[binary-encounter-Bethe (BEB) theory on Hartree-Fock orbitals with an ωB97M-V threshold] gaseous SiF2(NH2)2, name: diaminodifluorosilane (remark: not checked against measurements): maximum of the total ionization cross section σ_ion(E) for electron collisions = 8.97 Å², electron energy at which the ionization cross section peaks = 94 eV
[r2SCAN-D4//ωB97X-D3(BJ)] the gas-phase ion-pair formation e⁻ + FeO(OH) → Fe(OH)⁺ + O⁻ + e⁻ (remark: not checked against measurements; a ground state's spin is unsure): minimum energy thermochemically required for the reaction at 0 K = 11.14 eV
[r2SCAN with a full core hole] non-crystalline In–Ga–Zn oxide with [In]:[Ga]:[Zn] = 5:1:6, O atom (neighbours Ga at 1.83 Å (which has 4 O), In at 2.07 Å (5 O), In at 2.19 Å (6 O)), quenched sample no. 2, free of defects, convolved with a 1 eV broadening function, energies calibrated on the observed peak of ZnO (remark: not checked against measurements; a learned potential made the glass): O K-edge XANES peak height (absolute cross section, peak 1 of 2) = 1.02 Mb, maximum cross-section σ_max of O K-edge absorption peak 2 of 2 = 0.75 Mb
[r2SCAN ΔSCF on HSE06 geometries] pseudomorphic Al0.25Ga0.75As on GaAs(001), mean line of the regular Ga atoms inside the GaAs in a stack (remark: one small model of the interface; the alloy is an ordered stand-in): E_B(Ga 2p, solid, from GaAs VBM) − E_B(Ga 2p, GaCl3 gas, from E_vac) = -9.43 eV
[rev-vdW-DF2] SiH adlayer/TiSi(210) (Si-terminated, b < c < a), lateral cell area: 0.97 nm²: Φ at 8.2 adsorbates per nm² = 4.60 eV, adsorbate Bader charge, averaged over the adlayer, at 8.2 adsorbates/nm² = -0.21 e, Φ at 10.3 adsorbates per nm² = 4.50 eV, adsorbate Bader charge, averaged over the adlayer, at 10.3 adsorbates/nm² = -0.20 e, Φ at 12.3 adsorbates per nm² = 4.56 eV, adsorbate Bader charge, averaged over the adlayer, at 12.3 adsorbates/nm² = -0.20 e
[HSE] an O vacancy with added Cl near the interface of amorphous SiO2 on amorphous InGaZnO4, 1.2 Å into the amorphous InGaZnO4 from interface 2 (remark: one site in one model): net spin moment of the cell at charge -1 = 0.00 μB, nearest-neighbour distance of the Cl atom (Cl–In), q = -1 = 2.606 Å, IAO-based partial atomic charge on Cl at total charge -1 = -0.28 e
[r2SCAN-D4//ωB97X-D3(BJ)] gaseous ReS3⁺, singlet, cation of: rhenium trisulfide: triplet energy relative to the singlet (without ZPE) = 0.08 eV
[r2SCAN-D4//ωB97X-D3(BJ)] gas-phase reaction Hf(CH3O)(MeCp)2(CH3) + Si(NH2)4 → Hf(NHSi(NH2)3)(MeCp)2(CH3) + CH3OH, second reactant: a molecular model of an amino group; surface modeled: silicon nitride (remark: not checked against measurements; the saddle lies below the separated products): H(TS) − H(separated reactants) at 298 K on the singlet (S = 0) surface = 56.4 kJ/mol
[r2SCAN ΔSCF] wurtzite GaN (P63mc), F on N's site next to interstitial H, charge +1, atom: Ga with 3 N at 1.89 to 1.91 Å and 1 F at 1.93 Å, 1.9 Å from the defect (remark: such values missed their lab check, which had only other elements): Ga 2p core-level shift relative to the perfect crystal = 1.01 eV, initial-state contribution to the Ga 2p core-level shift relative to the perfect crystal = 0.90 eV, final-state term of the Ga 2p CLS (referenced to the defect-free bulk) = 0.11 eV
[rev-vdW-DF2] reaction 25/8 IrSi(s) + IrCl(CO)3(g) → 11/8 Ir3Si(s) + 3/2 SiO2(s) + 3 C(s) + 1/4 SiCl4(g) (remark: this method missed its lab check, putting depositions too far uphill): ZPE-uncorrected reaction energy (electronic energies only) = -7.73 eV, Δ_rG at 200 °C, p_i = 1 bar for every gas = -6.29 eV, Δ_rG at 300 °C, p_i = 1 bar for every gas = -6.01 eV, Δ_rG at 400 °C, p_i = 1 bar for every gas = -5.73 eV
[transition-state theory on r2SCAN-D4//PBE0-D3(BJ)] the gas-phase reaction Zn(OMe)2 + HF → ZnF(OMe) + MeOH (remark: not checked against measurements; the saddle lies below the separated products; the reactants first form a complex; the barrier from the reactants' complex may be much higher; at the collision or kT/h limit): log10 of the effective first-order rate constant in s⁻¹ for 100 Pa of coreactant at 300 °C = 6.9, log10 of the effective first-order rate constant in s⁻¹ for 100 Pa of coreactant at 400 °C = 6.9
[r²SCAN] Na2CdPb (F-43m), r2SCAN structure: resistivity–mean free path product, constant-λ approximation = 64.9 ×10⁻¹⁶ Ω m²
[harmonic transition-state theory on rev-vdW-DF2] Al(CH3)2ClF* + IrF5* → Ir(CH3)F5* + Al(CH3)ClF* on IrAl(110) (Al/Ir termination) (remark: this method missed its lab check on barriers; only an estimate, as no saddle converged): 200 °C forward rate constant per site at unit coverages, log10(k/s⁻¹) = -3.0, 300 °C forward rate constant per site at unit coverages, log10(k/s⁻¹) = 0.1, 400 °C forward rate constant per site at unit coverages, log10(k/s⁻¹) = 2.3, log10 of the site-normalized backward rate constant in s⁻¹ at unit coverages, 300 °C = 3.9
[r2SCAN+rVV10] H2S adsorption on TiN(111) carrying a complete O overlayer in the positions of the next N plane, 1.08 intact molecules per nm² (remark: an idealized termination): deformation energy of the surface = 0.00 eV, energy cost of distorting the adsorbate from its free geometry to its adsorbed geometry = 0.00 eV, adsorbate-surface interaction energy E_int at the adsorbed geometry = -0.18 eV, dispersion component of the adsorption energy from the nonlocal correlation functional = -0.12 eV, zero-point vibrational energy difference upon adsorption = 0.03 eV, maximum adsorbate vibrational wavenumber (harmonic approximation) = 2702 cm-1
[r2SCAN-D4//ωB97X-D3(BJ)] gas-phase dissociative electron attachment e⁻ + MoCp2 → MoCp + Cp⁻ (remark: not checked against measurements): minimum energy thermochemically required for the reaction at 0 K = 3.45 eV
[r2SCAN+rVV10] initially bare Cu(110), after adsorbing 16.7 H per nm², 0.72 nm² cell (remark: a rebuilt layer, which a real surface needn't reach): broken back-bond count per simulation cell = 10
[r2SCAN-D4//PBE0-D3(BJ)] gas-phase reaction IrCp(C2H4)(CO) → IrCp(C2H4) + CO (remark: not checked against measurements): BDE_298 = 281.5 kJ/mol
[optB88-vdW//rev-vdW-DF2] conversion of adsorbed MoH2 and adsorbed hydrogen into adsorbed MoH and adsorbed H2 on Mo(111) (remark: this method puts whole depositions too far uphill): ΔE_r (each adsorbed species calculated separately) = 1.03 eV
[rev-vdW-DF2] dimerized Si(100)-(2×1) slab with one Si–NH2 and one Si–H bond per dimer (all Si–NH2 on the same side of the row), band of the symmetric N-H stretch of NH2 bonded to Si (the higher in wavenumber of 2 such; one mode per cell) at the reacting site after the step N-H* + MoO2Cl2 → N-MoO2Cl* + HCl, A_cell = 1.2 nm² (remark: not checked against measurements; the product may have lower forms): per-cell infrared absorption intensity for light polarized normal to the surface = 1.6 km/mol
[harmonic transition-state theory on RPBE//rev-vdW-DF2] the reaction Al(CH3CH(CH2)CH3)F* → AlF* + CH3CH(CH2)CH3* on Al/Ni-terminated NiAl(110): log10 of the forward rate constant in s⁻¹ at 200 °C = 1.1, log10 of the forward rate constant in s⁻¹ at 300 °C = 3.1, log10 of the forward rate constant in s⁻¹ at 400 °C = 4.5, log10 of the site-normalized backward rate constant in s⁻¹ at unit coverages, 300 °C = 10.0
[ωB97M-V/C-PCM//B3LYP-D4 with no outer waters and a literature proton hydration energy] acid–base equilibrium [TiCl(OH)(H2O)4]²⁺ ⇌ H⁺ + [TiOCl(H2O)4]⁺ in aqueous medium (remark: the same calculation in ωB97M-V/SMD missed its lab check): −log₁₀ K_a (T = 25 °C) = -16.4
[r2SCAN+rVV10//rev-vdW-DF2] the reaction AlH2(Cp)* → AlH2* + (Cp)* on Al-terminated γ-TiAl(110) (remark: this method puts whole depositions too far uphill; a bond is so stretched that an adsorbate may be little more than its pieces; the slab's lower magnetic state isn't used): ΔE_r (each adsorbed species calculated separately) = 0.57 eV
[LAK ΔSCF on r2SCAN geometries] non-crystalline In–Ga–Zn oxide with [In]:[Ga]:[Zn] = 3:2:1, O atom (neighbours Ga at 1.81 Å (which has 4 O), Zn at 1.98 Å (5 O), In at 2.09 Å (5 O); 2.96 Å from the defect) at an O vacancy (charge +2; the missing O was bonded to 3 In and 1 Ga; nearest metals Ga at 2.1 Å, In at 2.3 Å, In at 2.4 Å, In at 2.8 Å and Zn at 2.9 Å) (remark: not checked against measurements; a learned potential made the glass; includes a lasting rearrangement of the glass; without the cell's charged background, about 0.2 eV higher per unit of positive charge): core-electron binding energy shift ΔCEBE of O 1s from the O mean in the defect-free film = -0.44 eV
[r2SCAN+rVV10] wurtzite-structure GaN with 50% of its cation sites occupied by Sc, (0001) film, -1% epitaxial strain, one Ga24Sc24N48 SQS supercell, single-domain state (remark: not checked against measurements): e33 piezoelectric coefficient = 2.25 C m⁻², e31 piezoelectric coefficient = -0.63 C m⁻², e15 piezoelectric coefficient = -0.24 C m⁻², e31,f = -2.35 C m⁻²